r2SCAN+rVV10 gives LiBaBi in P$\bar{6}$m2 an electron effective mass of 0.20 m₀.

r2SCAN+rVV10 gives CuScTe$_2$ in P3m1 an electron effective mass of 0.66 m₀.